Simulation summary

When the reaction CH3C(O)O* → CH2C(O)O* + H* on Pt(111) is calculated with optB88-vdW//rev-vdW-DF2 (remark: the same calculation in rev-vdW-DF2 missed its lab check), the activation energy (E_a) relative to the adsorbed reactant state is 1.57 eV.
We ran r2SCAN+rVV10 on acetylacetone (enol) adsorbed on bare amorphous Al2O3 (coverage 0.90 per nm², intact) (remark: not checked against measurements; one small patch, and a learned potential made the glass; at best metastable, as a reacted form is lower in r2SCAN+rVV10) and found that its E_ad (negative values indicate attraction to the surface) is -2.19 eV.